{"compound": "In5AlN6", "space_group": "P3m1", "system": "neutral Va(In) (site 2 of 5), 36-atom cell", "method": "PBE", "net spin moment of the cell [μB]": 3, "largest spin moment on one atom [μB]": 0.500}
{"compound": "LaScSi2O7", "space_group": "C2", "system": "neutral La interstitial, 33-atom cell", "method": "PBEsol", "net spin moment of the cell [μB]": 1, "largest spin moment on one atom [μB]": 0.205}
{"compound": "Cd3In2SnO8", "space_group": "P1", "system": "Hg(In) (7-fold site), 1 in 4", "method": "PBEsol", "remark": "doubtful", "net spin moment of the cell [μB]": 0.998}
{"compound": "AgO4I", "space_group": "I-42m", "system": "Se(I), 1 in 4", "method": "LDA", "remark": "doubtful", "net spin moment of the cell [μB]": 0.000, "largest spin moment on one atom [μB]": 0.000}
{"compound": "ordered Ga0.5Al0.5P", "space_group": "R3m", "system": "neutral Ga(P) (next to 3 Al and 1 Ga), 28-atom cell", "method": "PBEsol", "net spin moment of the cell [μB]": 2.001, "largest spin moment on one atom [μB]": 0.339}
{"compound": "M-YTaO4", "space_group": "C2/c", "system": "neutral Ta vacancy, 24-atom cell", "method": "PBE", "net spin moment of the cell [μB]": 4.998}
{"compound": "In3GaO6", "space_group": "R3", "system": "neutral F interstitial, 40-atom cell", "method": "RPBE", "net spin moment of the cell [μB]": 1, "largest spin moment on one atom [μB]": 0.111}
{"compound": "ordered Ga0.75Al0.25N", "space_group": "P-43m", "system": "Sn(Ga), 8.33% Sn", "method": "PBEsol", "remark": "doubtful", "net spin moment of the cell [μB]": 0.310, "largest spin moment on one atom [μB]": 0.033}
{"compound": "Ga3Al4P7", "space_group": "R3m", "system": "Pb substituting for Ga (site 3 of 3), 1 in 9", "method": "PBEsol", "remark": "doubtful", "net spin moment of the cell [μB]": 0.249, "largest spin moment on one atom [μB]": 0.026}
{"compound": "T2-MgAl2C2", "space_group": "P-3m1", "system": "Ag substituting for Mg, 1 in 9", "method": "PBE", "remark": "doubtful", "net spin moment of the cell [μB]": 0.998, "largest spin moment on one atom [μB]": 0.149}
{"compound": "B2 CoFe", "space_group": "Pm-3m", "system": "neutral Fe vacancy, 32-atom cell", "method": "PBE", "net spin moment of the cell [μB]": 69.66, "largest spin moment on one atom [μB]": 2.841}
{"compound": "ordered Cs0.25K0.75Br", "space_group": "Im-3m", "system": "S(Br), 1 in 16", "method": "LDA", "net spin moment of the cell [μB]": 1, "largest spin moment on one atom [μB]": 0.840}